Computed values

Formula, Space group, Functional, Result
Ga2BSb3, P3m1, DFT (PBEsol), density 5.735 g/cm³; mean distance to the nearest neighbour 2.458 Å; lattice constant a 4.111 Å; lattice constant c 10.20 Å; mean distance from the Sb site to its first shell of neighbours 2.518 Å
ordered Cd₀.₂Hg₀.₄Zn₀.₄Te, "R3m, no. 160", r2SCAN meta-GGA, density 6.527 g/cm³; mean distance to the nearest neighbour 2.739 Å; lattice constant a 4.504 Å; lattice constant c 55.72 Å; mean distance from the Te site to its 4 nearest neighbours 2.770 Å